Simulation summary

Within vdW-DF-C09, Ba1 O3 Sn2 in C2/c, no. 15 (remark: doubtful: it includes the strain energy of another functional's geometry) is found to have a formation energy of -1.95 eV/atom.
Ba3 Ca1 O8 Rh2 in P-3m1, no. 164 was studied in MS-PBEl (remark: doubtful: it includes the strain energy of another functional's geometry), where its formation energy equals -1.74 eV/atom.